Relaxed structures from a DFT study of these cases:
- B on Si's site with added H near the interface of Si3N4 on Si(001)
- B on Si's site near the interface of Si3N4 on Si(001)

They can include metastable forms and reference structures, such as a clean host or a free molecule. Learned potentials proposed many of the starting structures, and made any amorphous part.

A periodic cell (BH19N72Si162, charge +2), relaxed in r2SCAN:
254
Lattice="11.5491 0 0 0 11.5491 0 0.5542 0.4135 28.1478" pbc="T T T"
N 6.864 3.527 0.029
Si 6.566 8.945 0.042
N 11.41 5.019 0.1
N 6.57 10.635 0.134
H 0.092 5.994 0.249
N 4.038 3.934 0.466
N 4.162 0.218 0.582
Si 9.726 0.441 0.802
Si 9.926 4.547 0.971
Si 9.722 8.459 0.961
Si 2.482 3.455 1.142
Si 5.642 3.797 1.212
Si 2.553 11.52 1.242
Si 2.812 7.727 1.333
Si 5.652 11.411 1.417
Si 5.211 7.833 1.546
Si 9.967 2.363 2.228
Si 2.125 5.666 2.354
Si 9.766 6.383 2.38
Si 5.884 5.807 2.51
Si 9.633 10.187 2.494
Si 5.995 1.919 2.583
Si 2.162 9.634 2.591
Si 2.27 1.81 2.716
Si 5.717 9.671 2.937
Si 8.037 2.162 3.731
Si 0.181 6.05 3.703
Si 0.203 2.148 3.796
Si 7.872 6.05 3.774
Si 0.095 9.882 3.775
Si 3.969 5.77 3.894
Si 7.821 9.85 3.959
Si 4.151 1.932 4.062
Si 3.841 9.738 4.229
Si 0.177 4.113 5.125
Si 7.927 4.082 5.125
Si 0.16 0.226 5.204
Si 7.894 0.273 5.232
Si 0.16 7.923 5.154
Si 7.851 7.885 5.25
Si 4.047 3.93 5.316
Si 3.955 7.695 5.33
Si 4.006 0.122 5.505
Si 9.823 4.063 6.529
Si 9.804 0.184 6.608
Si 2.062 4.035 6.574
Si 6.025 4.034 6.573
Si 5.935 7.84 6.612
Si 2.019 7.851 6.617
Si 9.801 7.862 6.563
Si 2.01 0.206 6.692
Si 6.015 0.188 6.691
Si 9.805 2.154 7.926
Si 5.975 2.146 7.989
Si 2.034 2.155 7.991
Si 2.051 5.938 7.97
Si 5.969 5.932 7.98
Si 9.801 5.955 7.954
Si 2.065 9.774 7.978
Si 5.972 9.76 7.984
Si 9.801 9.777 7.958
Si 4.005 2.158 9.296
Si 7.906 2.155 9.328
Si 11.681 2.155 9.35
Si 11.702 5.942 9.345
Si 4.007 5.964 9.294
Si 7.887 5.955 9.347
Si 4.017 9.777 9.305
Si 7.885 9.743 9.351
Si 11.71 9.752 9.352
Si 4.009 0.188 10.591
Si 7.886 0.188 10.612
Si 11.715 0.184 10.624
Si 3.991 4.071 10.679
Si 7.873 4.056 10.744
Si 11.709 4.065 10.74
Si 11.72 7.834 10.748
Si 4.011 7.856 10.701
Si 7.87 7.84 10.769
Si 5.939 0.225 11.922
Si 2.1 0.209 11.954
Si 9.801 11.677 11.971
Si 2.103 4.087 12.088
Si 5.895 4.082 12.06
Si 9.806 4.068 12.112
Si 2.112 7.839 12.113
Si 5.904 7.847 12.116
Si 9.808 7.807 12.136
Si 9.81 2.049 13.288
Si 2.138 2.114 13.339
Si 5.851 2.111 13.324
Si 2.062 9.86 13.32
Si 5.953 9.891 13.296
Si 9.8 9.795 13.385
Si 2.125 5.942 13.582
Si 5.87 5.92 13.558
Si 9.815 5.928 13.598
Si 7.835 2.022 14.524
Si 11.753 1.995 14.62
Si 4.011 10.059 14.592
Si 7.848 9.758 14.689
Si 11.735 9.814 14.748
Si 3.99 2.157 14.816
Si 7.813 5.867 14.9
Si 11.777 5.933 15
Si 3.999 5.952 15.089
Si 7.855 11.742 15.936
Si 7.91 3.76 16.049
Si 4.097 8.232 15.957
Si 11.738 3.785 16.085
Si 7.777 7.871 16.138
Si 11.775 11.74 16.104
Si 3.786 0.271 16.196
Si 11.84 8.002 16.247
Si 3.947 3.84 16.523
H 9.6 9.799 17.131
Si 9.727 0.675 17.286
Si 9.823 3.151 17.273
Si 9.74 8.311 17.307
Si 5.927 11.63 17.282
Si 5.895 8.498 17.437
Si 2.357 8.773 17.388
Si 6.135 3.423 17.549
B 1.998 11.765 17.573
Si 1.814 3.216 17.718
N 6.039 10.112 18.13
N 2.054 10.382 18.211
N 1.635 1.505 18.414
N 5.989 1.526 18.485
N 2.797 7.489 18.515
H 4.981 1.598 18.684
N 5.666 7.381 18.737
N 9.832 4.006 18.849
N 6.664 4.356 18.937
N 1.372 4.467 18.915
H 6.43 6.73 18.883
H 11.609 7.18 18.851
H 6.769 10.104 18.854
N 4.039 5.108 19.419
Si 4.185 6.85 19.397
N 11.132 9.881 19.44
Si 9.926 11.142 19.403
Si 1.375 7.353 19.496
Si 8.26 4.077 19.639
Si 9.821 8.705 19.613
Si 11.361 4.233 19.743
Si 1.244 10.174 19.782
Si 0.796 1.335 20.029
N 8.743 10.069 20.118
N 10.679 0.856 20.212
Si 5.387 4.328 20.199
Si 2.489 4.89 20.239
Si 6.454 1.69 20.304
H 10.067 1.643 20.397
N 7.876 2.6 20.549
N 1.659 8.748 20.507
N 0.522 2.897 20.63
N 5.146 2.722 20.725
N 1.756 6.337 20.765
N 1.601 11.533 20.819
H 4.014 10.236 20.884
N 9.297 7.746 20.975
H 6.122 8.666 21.044
N 8.416 5.03 21.064
N 4.159 7.182 21.172
N 10.974 5.045 21.255
N 6.012 0.566 21.541
Si 2.578 7.731 21.508
H 6.527 5.829 21.617
Si 8.353 9.206 21.602
N 5.796 5.13 21.667
Si 9.619 6.14 21.674
N 6.626 9.217 21.738
N 3.103 4.382 21.796
N 4.005 10.405 21.891
Si 11.268 3.458 22.024
Si 8.338 3.574 21.97
Si 4.892 1.801 22.189
Si 4.289 5.721 22.212
Si 2.664 11.475 22.239
Si 5.71 10.56 22.317
N 3.184 1.581 22.355
N 9.802 2.74 22.356
H 11.59 8.776 22.502
Si 2.516 3.115 22.828
H 11.038 11.547 22.802
N 11.307 7.958 23.03
N 2.409 8.082 23.094
N 0.834 3.032 23.205
N 8.972 9.528 23.228
N 9.297 6.401 23.405
N 8.011 3.795 23.674
N 5.452 2.03 23.832
Si 9.823 8.071 23.827
N 2.109 10.839 23.808
N 10.901 11.509 23.812
N 8.229 0.932 23.854
Si 9.118 2.397 23.888
N 4.221 5.95 23.915
Si 1.108 7.424 23.918
N 6.061 10.816 24.017
N 1.364 5.781 24.074
Si 9.237 11.069 24.178
H 4.438 7.912 24.251
Si 2.673 9.242 24.308
N 3.091 3.528 24.368
Si 6.601 0.874 24.457
H 0.598 5.269 24.501
Si 8.392 5.314 24.464
Si 2.828 5.202 24.744
N 4.305 8.82 24.688
Si 11.997 2.74 24.833
Si 0.807 11.534 24.777
N 7.048 6.293 24.878
Si 5.497 5.639 25.017
N 10.288 2.507 25.056
Si 4.469 2.795 25.078
N 1.409 8.426 25.312
Si 5.561 9.759 25.298
N 1.301 1.482 25.533
N 10.103 8.387 25.55
N 5.243 4.138 25.793
N 11.951 4.08 25.897
N 8.819 10.83 25.857
N 9.109 4.87 25.998
N 11.902 10.704 26.149
N 6.588 1.003 26.199
Si 10.309 3.716 26.237
N 3.932 1.726 26.32
N 6.989 8.834 26.284
Si 11.672 9.025 26.256
Si 6.776 7.069 26.439
Si 8.827 9.216 26.352
N 2.815 5.335 26.484
N 4.757 10.571 26.535
N 5.197 6.519 26.567
Si 2.311 1.711 26.941
Si 5.044 0.628 27.005
H 4.031 10.039 26.995
Si 8.015 11.93 27.035
Si 4.444 5.064 27.07
Si 1.42 4.57 27.156
H 10.25 3.253 27.623
Si 8.585 5.076 27.669
N 7.797 6.576 27.686
Si 12.01 11.061 27.827
N 9.052 1.317 27.907
N 2.06 3.177 27.938
N 11.613 9.232 28.027
N 2.043 11.88 28.002
H 7.749 2.97 28.116
H 8.391 7.304 28.073
H 2.981 8.321 28.051
N 8.849 8.995 28.063

A periodic cell (BH19N72Si162), relaxed in r2SCAN:
254
Lattice="11.5491 0 0 0 11.5491 0 0.5542 0.4135 28.1478" pbc="T T T"
N 6.856 3.525 0.024
Si 6.564 8.942 0.044
N 11.398 5.024 0.087
N 6.56 10.63 0.126
H 0.102 5.988 0.268
N 4.035 3.937 0.464
N 4.158 0.218 0.575
Si 9.716 0.451 0.801
Si 9.919 4.551 0.973
Si 9.719 8.461 0.968
Si 2.476 3.462 1.145
Si 5.639 3.797 1.213
Si 2.548 11.517 1.241
Si 2.812 7.725 1.33
Si 5.647 11.409 1.415
Si 5.209 7.83 1.547
Si 9.966 2.366 2.218
Si 2.121 5.664 2.347
Si 9.765 6.383 2.373
Si 5.883 5.805 2.511
Si 9.63 10.198 2.483
Si 5.989 1.916 2.579
Si 2.163 9.636 2.582
Si 2.265 1.807 2.706
Si 5.715 9.673 2.932
Si 8.033 2.163 3.727
Si 0.179 6.054 3.704
Si 0.198 2.149 3.793
Si 7.87 6.05 3.775
Si 0.096 9.882 3.772
Si 3.963 5.771 3.891
Si 7.824 9.847 3.956
Si 4.143 1.932 4.059
Si 3.84 9.733 4.226
Si 0.178 4.11 5.117
Si 7.926 4.08 5.122
Si 0.161 7.924 5.148
Si 0.16 0.224 5.199
Si 7.89 0.27 5.228
Si 7.85 7.886 5.247
Si 4.044 3.929 5.309
Si 3.947 7.698 5.326
Si 4.002 0.123 5.498
Si 9.822 4.063 6.525
Si 9.804 0.182 6.606
Si 2.058 4.035 6.571
Si 6.018 4.035 6.569
Si 2.017 7.847 6.62
Si 5.929 7.837 6.609
Si 9.804 7.859 6.562
Si 2.009 0.203 6.692
Si 6.01 0.188 6.69
Si 9.806 2.154 7.923
Si 5.974 2.15 7.987
Si 2.034 2.155 7.991
Si 2.048 5.935 7.972
Si 5.969 5.933 7.975
Si 9.804 5.951 7.951
Si 2.062 9.769 7.98
Si 5.969 9.757 7.981
Si 9.8 9.771 7.957
Si 4.003 2.157 9.3
Si 7.906 2.154 9.327
Si 4.006 5.961 9.297
Si 7.884 5.952 9.341
Si 7.881 9.742 9.35
Si 4.015 9.778 9.31
Si 11.681 2.153 9.354
Si 11.703 5.937 9.351
Si 11.711 9.752 9.357
Si 4.01 0.189 10.6
Si 7.889 0.187 10.611
Si 11.713 0.18 10.634
Si 3.993 4.072 10.688
Si 7.88 4.062 10.741
Si 11.711 4.061 10.749
Si 4.01 7.854 10.707
Si 7.87 7.832 10.765
Si 11.717 7.828 10.755
Si 5.946 0.226 11.924
Si 2.1 0.208 11.966
Si 9.795 11.675 11.976
Si 2.105 4.079 12.102
Si 5.903 4.08 12.06
Si 9.805 4.062 12.116
Si 2.11 7.845 12.123
Si 5.908 7.85 12.119
Si 9.799 7.808 12.137
Si 9.828 2.045 13.298
Si 5.862 2.116 13.329
Si 2.063 9.86 13.341
Si 5.952 9.895 13.305
Si 2.139 2.106 13.364
Si 9.806 9.787 13.394
Si 2.124 5.94 13.59
Si 5.872 5.92 13.562
Si 9.818 5.924 13.6
Si 7.847 2.018 14.521
Si 11.748 1.971 14.639
Si 4.017 10.069 14.601
Si 7.85 9.764 14.692
Si 4.01 2.137 14.818
Si 11.721 9.834 14.759
Si 7.816 5.866 14.903
Si 11.771 5.935 15.008
Si 4.001 5.955 15.097
Si 4.094 8.241 15.966
Si 7.866 11.75 15.952
Si 7.916 3.756 16.05
Si 11.747 3.778 16.089
Si 7.777 7.873 16.141
Si 3.785 0.27 16.231
Si 11.836 11.73 16.164
Si 11.855 8.005 16.252
Si 3.944 3.828 16.518
H 9.601 9.795 17.141
Si 9.741 0.667 17.28
Si 9.829 3.141 17.273
Si 9.748 8.305 17.303
Si 5.936 11.627 17.268
Si 5.899 8.502 17.438
Si 2.362 8.785 17.407
Si 6.135 3.419 17.543
B 1.95 11.757 17.511
Si 1.812 3.205 17.732
N 6.064 10.112 18.133
N 2.098 10.361 18.238
N 1.652 1.536 18.444
N 5.991 1.529 18.487
N 2.797 7.484 18.528
H 4.979 1.592 18.672
N 5.667 7.385 18.746
H 6.838 10.106 18.808
N 9.834 4.006 18.853
N 6.665 4.356 18.937
N 1.372 4.477 18.92
H 6.424 6.721 18.872
H 11.602 7.175 18.869
N 4.041 5.111 19.428
Si 4.185 6.854 19.399
N 11.138 9.881 19.442
Si 9.938 11.148 19.396
Si 1.372 7.354 19.502
Si 8.261 4.075 19.634
Si 9.831 8.708 19.608
Si 11.364 4.235 19.743
Si 1.261 10.174 19.765
Si 0.809 1.342 20.015
N 8.75 10.071 20.117
N 10.688 0.853 20.225
Si 5.39 4.331 20.197
Si 2.487 4.893 20.238
Si 6.449 1.692 20.295
H 10.076 1.643 20.39
N 1.646 8.746 20.521
N 7.872 2.601 20.552
N 0.518 2.902 20.635
N 5.146 2.727 20.729
N 1.755 6.337 20.774
N 1.598 11.531 20.823
H 4.008 10.232 20.882
N 9.3 7.749 20.978
H 6.141 8.698 21.005
N 8.412 5.031 21.063
N 4.158 7.183 21.18
N 10.97 5.049 21.258
N 6.009 0.57 21.54
Si 2.574 7.731 21.509
H 6.522 5.835 21.616
Si 8.358 9.211 21.592
N 5.797 5.131 21.67
Si 9.616 6.141 21.671
N 6.63 9.22 21.733
N 3.101 4.383 21.8
N 4.004 10.405 21.889
Si 11.265 3.46 22.021
Si 8.334 3.575 21.967
Si 4.89 1.803 22.186
Si 4.287 5.721 22.209
Si 2.657 11.474 22.227
Si 5.709 10.561 22.309
N 3.183 1.581 22.358
N 9.798 2.746 22.36
H 11.59 8.756 22.473
Si 2.513 3.115 22.824
H 11.034 11.555 22.797
N 11.308 7.961 23.036
N 2.409 8.083 23.098
N 0.831 3.035 23.205
N 8.969 9.529 23.227
N 9.293 6.403 23.405
N 8.005 3.795 23.675
N 5.449 2.031 23.831
Si 9.82 8.073 23.823
N 2.109 10.841 23.807
N 10.898 11.512 23.807
N 8.227 0.933 23.854
Si 9.115 2.399 23.887
N 4.219 5.949 23.915
Si 1.108 7.428 23.921
N 6.059 10.816 24.012
N 1.364 5.786 24.077
H 4.437 7.913 24.244
Si 9.235 11.069 24.176
Si 2.673 9.246 24.306
N 3.088 3.529 24.367
Si 6.597 0.874 24.454
H 0.597 5.269 24.498
Si 8.391 5.313 24.463
Si 2.827 5.203 24.742
N 4.305 8.818 24.686
Si 11.994 2.741 24.83
Si 0.805 11.535 24.773
N 7.045 6.29 24.877
Si 5.495 5.637 25.016
N 10.286 2.507 25.055
Si 4.465 2.795 25.076
N 1.408 8.429 25.316
Si 5.56 9.759 25.293
N 1.298 1.483 25.53
N 10.101 8.388 25.547
N 5.239 4.138 25.792
N 11.95 4.083 25.891
N 8.814 10.829 25.853
N 9.107 4.867 25.997
N 11.895 10.708 26.145
N 6.582 1.002 26.194
Si 10.309 3.715 26.238
N 3.927 1.726 26.317
N 6.986 8.832 26.279
Si 11.669 9.03 26.257
Si 6.775 7.068 26.437
Si 8.824 9.216 26.351
N 2.813 5.338 26.483
N 4.75 10.572 26.525
N 5.196 6.519 26.565
Si 2.306 1.712 26.941
Si 5.039 0.628 27.004
H 4.037 10.034 26.999
Si 8.008 11.929 27.035
Si 4.441 5.065 27.071
Si 1.415 4.573 27.154
H 10.265 3.245 27.62
Si 8.583 5.071 27.671
N 7.797 6.574 27.68
Si 12.002 11.068 27.825
N 9.041 1.322 27.899
N 2.057 3.18 27.934
H 2.984 8.325 28.047
N 11.606 9.238 28.025
N 2.04 11.878 27.995
H 7.749 2.97 28.12
H 8.39 7.302 28.069
N 8.846 8.992 28.061

A periodic cell (BH19N72Si162, charge -1, net moment 1 μB), relaxed in r2SCAN:
254
Lattice="11.5491 0 0 0 11.5491 0 0.5542 0.4135 28.1478" pbc="T T T"
N 6.867 3.524 0.026
Si 6.576 8.942 0.041
N 11.409 5.015 0.076
N 6.573 10.631 0.124
H 0.113 5.98 0.251
N 4.044 3.926 0.462
N 4.169 0.219 0.572
Si 9.724 0.45 0.801
Si 9.933 4.547 0.971
Si 9.725 8.46 0.977
Si 2.483 3.457 1.138
Si 5.647 3.795 1.212
Si 2.559 11.517 1.235
Si 2.822 7.725 1.326
Si 5.658 11.41 1.411
Si 5.218 7.832 1.543
Si 9.973 2.365 2.217
Si 2.13 5.664 2.342
Si 9.775 6.38 2.372
Si 5.89 5.806 2.508
Si 9.634 10.2 2.487
Si 5.998 1.916 2.577
Si 2.17 9.638 2.577
Si 2.27 1.807 2.7
Si 5.722 9.675 2.93
Si 8.04 2.167 3.726
Si 0.189 6.058 3.703
Si 0.206 2.153 3.789
Si 7.878 6.051 3.773
Si 0.104 9.886 3.77
Si 3.97 5.776 3.889
Si 7.828 9.851 3.958
Si 4.147 1.938 4.051
Si 3.846 9.737 4.222
Si 0.185 4.114 5.116
Si 7.931 4.083 5.122
Si 0.169 7.928 5.148
Si 0.168 0.231 5.193
Si 7.895 0.277 5.226
Si 7.856 7.888 5.246
Si 4.047 3.933 5.304
Si 3.953 7.705 5.325
Si 4.003 0.131 5.488
Si 9.829 4.069 6.525
Si 9.813 0.193 6.598
Si 2.064 4.04 6.571
Si 6.02 4.039 6.565
Si 5.934 7.845 6.609
Si 2.023 7.854 6.621
Si 9.81 7.867 6.562
Si 2.014 0.214 6.688
Si 6.008 0.2 6.678
Si 9.812 2.159 7.923
Si 9.809 9.787 7.949
Si 2.038 2.162 7.992
Si 5.974 2.154 7.984
Si 2.055 5.941 7.972
Si 5.97 5.936 7.969
Si 9.809 5.958 7.951
Si 2.067 9.782 7.976
Si 5.968 9.777 7.97
Si 4.007 2.164 9.304
Si 7.906 2.158 9.32
Si 4.012 5.967 9.299
Si 7.883 5.955 9.335
Si 4.018 9.796 9.308
Si 7.883 9.777 9.326
Si 11.686 2.162 9.358
Si 11.709 5.946 9.352
Si 11.716 9.768 9.354
Si 4.013 0.199 10.612
Si 7.889 0.204 10.623
Si 11.718 0.192 10.642
Si 4.001 4.077 10.693
Si 7.879 4.057 10.734
Si 11.723 7.845 10.747
Si 4.015 7.869 10.698
Si 7.859 7.867 10.713
Si 11.715 4.07 10.755
Si 5.944 0.243 11.944
Si 2.103 0.22 11.982
Si 9.801 11.696 11.987
Si 2.112 4.09 12.107
Si 5.912 4.078 12.066
Si 9.799 4.062 12.111
Si 9.77 7.837 12.076
Si 2.119 7.863 12.12
Si 5.925 7.891 12.091
Si 9.847 2.058 13.33
Si 5.94 9.911 13.325
Si 2.159 2.121 13.381
Si 5.857 2.124 13.366
Si 9.788 9.783 13.37
Si 2.079 9.871 13.358
Si 5.907 5.964 13.504
Si 9.76 5.969 13.525
Si 2.137 5.959 13.585
Si 7.859 2.007 14.545
Si 11.783 1.971 14.681
Si 7.853 9.777 14.697
Si 11.702 9.806 14.727
Si 4.016 10.125 14.652
Si 3.997 2.145 14.877
Si 7.807 5.875 14.903
Si 11.697 5.981 14.894
Si 4.075 6.009 15.038
Si 11.651 3.885 16.008
Si 4.105 8.262 15.974
Si 7.84 11.738 15.986
Si 7.881 3.755 16.059
Si 7.76 7.889 16.149
Si 11.83 7.969 16.225
Si 11.796 11.667 16.154
Si 3.765 0.29 16.334
Si 4.101 3.965 16.45
H 9.62 9.79 17.16
Si 9.74 0.661 17.31
Si 9.805 3.146 17.268
Si 1.926 4.393 17.314
Si 9.741 8.296 17.303
Si 2.336 8.665 17.412
Si 5.932 11.716 17.372
Si 5.889 8.549 17.468
Si 6.187 3.238 17.629
B 1.821 11.55 17.585
H 1.115 1.926 18.009
N 6.051 10.148 18.186
N 2.056 10.197 18.259
N 6.257 1.574 18.443
N 1.381 1.115 18.564
N 2.755 7.413 18.575
N 5.649 7.381 18.741
N 9.803 4.01 18.848
H 6.374 6.67 18.79
N 6.657 4.342 18.947
H 6.821 10.124 18.867
N 1.329 4.639 18.952
H 11.575 7.185 18.96
Si 4.18 6.836 19.416
N 4.019 5.1 19.455
N 11.114 9.881 19.495
Si 9.902 11.145 19.476
Si 1.353 7.308 19.592
Si 9.823 8.693 19.61
Si 8.236 4.064 19.661
Si 11.336 4.226 19.709
Si 1.243 10.119 19.809
Si 0.681 1.212 20.147
N 8.707 10.025 20.108
Si 6.419 1.682 20.198
Si 5.378 4.292 20.187
Si 2.477 4.899 20.294
N 10.573 0.756 20.492
N 7.83 2.615 20.608
N 0.49 2.868 20.572
N 1.639 8.712 20.585
H 9.966 1.534 20.728
N 5.115 2.697 20.709
N 1.766 6.328 20.886
H 4.005 10.232 20.895
N 1.558 11.449 20.925
N 9.317 7.736 20.994
H 6.135 8.651 21.044
N 8.41 5.039 21.082
N 10.976 5.036 21.238
N 4.18 7.168 21.2
N 6.007 0.543 21.493
H 6.529 5.79 21.592
Si 2.606 7.729 21.56
Si 8.354 9.182 21.598
N 5.801 5.089 21.667
Si 9.624 6.126 21.672
N 3.111 4.348 21.82
N 6.629 9.183 21.761
N 4.009 10.368 21.908
Si 11.271 3.459 21.991
Si 8.305 3.582 21.985
Si 4.901 1.771 22.15
Si 4.306 5.693 22.212
Si 5.721 10.554 22.29
Si 2.667 11.432 22.271
N 3.193 1.541 22.376
N 9.798 2.784 22.374
H 11.618 8.735 22.463
Si 2.528 3.074 22.83
H 11.048 11.529 22.799
N 11.336 7.968 23.064
N 0.836 3.007 23.177
N 2.445 8.073 23.15
N 8.979 9.517 23.232
N 9.32 6.393 23.416
N 8.001 3.791 23.703
N 8.243 0.927 23.85
N 5.46 2.017 23.812
Si 9.839 8.067 23.827
N 10.916 11.495 23.812
Si 9.121 2.401 23.889
N 4.237 5.924 23.918
Si 1.128 7.421 23.945
N 2.138 10.818 23.864
N 6.074 10.808 24.004
N 1.377 5.775 24.082
H 4.468 7.911 24.249
Si 9.249 11.06 24.171
Si 6.608 0.868 24.438
N 3.088 3.505 24.375
Si 2.696 9.227 24.361
H 0.607 5.256 24.492
Si 8.411 5.308 24.47
Si 2.84 5.183 24.736
N 4.33 8.797 24.727
Si 12.001 2.727 24.811
Si 0.814 11.517 24.785
N 7.062 6.283 24.883
Si 5.515 5.619 25.016
N 10.295 2.495 25.057
Si 4.48 2.776 25.061
Si 5.585 9.758 25.291
N 1.424 8.406 25.358
N 1.3 1.473 25.529
N 10.113 8.378 25.559
N 5.252 4.118 25.789
N 11.965 4.069 25.878
N 8.825 10.823 25.852
N 9.129 4.863 26.007
N 6.596 0.999 26.186
Si 10.327 3.704 26.236
N 11.894 10.698 26.16
N 3.938 1.714 26.31
N 7.003 8.825 26.284
Si 11.677 9.018 26.275
Si 6.787 7.06 26.44
Si 8.837 9.211 26.353
N 2.828 5.324 26.479
N 4.777 10.567 26.529
N 5.214 6.497 26.569
Si 2.317 1.705 26.931
Si 5.054 0.625 26.998
H 4.068 10.023 27.002
Si 8.02 11.927 27.027
Si 1.427 4.561 27.142
Si 4.454 5.046 27.065
H 10.296 3.244 27.623
Si 8.598 5.068 27.674
N 7.812 6.571 27.685
Si 12.01 11.063 27.834
N 9.052 1.32 27.895
N 2.066 3.171 27.929
H 2.996 8.324 28.043
N 11.618 9.233 28.044
N 2.05 11.874 27.993
H 7.755 2.968 28.117
H 8.405 7.301 28.069
N 8.857 8.992 28.066
